First-principles data

Ti₅MoN₆ (space group P6̄2m, no. 189) by PBEsol => elastic stiffness constant C13 104.5 GPa, elastic stiffness constant C33 783.0 GPa, elastic stiffness constant C44 151.6 GPa, largest local magnetic moment (spin contribution) 0.349 μB, Poisson's ratio (Hill) 0.238, longitudinal acoustic velocity (polycrystalline average) 9.426 km s⁻¹
CsRbLi₂Te₂ (space group P4mm, no. 99) by r2SCAN => ρ 3.933 g cm⁻³, average distance from each atom to its closest neighbor 3.173 angstrom, a 5.011 angstrom, c-axis lattice parameter 8.196 angstrom, ⟨d⟩ from the Te site to its 4 NNs 2.904 angstrom